formula, symmetry, method, result
cubic Al2HgO4, Fd-3m, DFT (r2SCAN), formation energy -2.38 eV/atom
SrPb2Cl6, P31m, hybrid DFT (HSE06), calculated band gap 4.05 eV